| compound | space group | theory | remark | result |
|---|---|---|---|---|
| YSi2 | P6/mmm | DFT (PBEsol) | - | N(E) within ~0.2 eV of EF 0.618 states/eV per atom; average electron speed at the Fermi level 6.536 10⁵ m/s |
| MgSe3Zn2 | I-4m2 | RS-DDH | doubtful: the result may have an error that comes from the set-up or the analysis | calculated minimum direct band gap 2.789 eV |